First-principles data

We ran r2SCAN+rVV10 on an SnS-type monolayer of GeS (at -2% strain along the armchair axis with the other axis held, relaxed from a polar start) (remark: not checked against measurements) and found that its 2D stress σ along the armchair direction (σ > 0 for tension) is -0.41 N/m and its stress along the zig-zag direction (2D, positive for tension) is -0.42 N/m.

When a single GeSe sheet adopting the SnS crystal structure (at +4% biaxial strain, relaxed from a polar start) is calculated with DFT (PBEsol) (remark: not checked against measurements), the 2D stress σ along the armchair direction (σ > 0 for tension) is 1.56 N/m and the stress along the zig-zag direction (2D, positive for tension) is 2.52 N/m.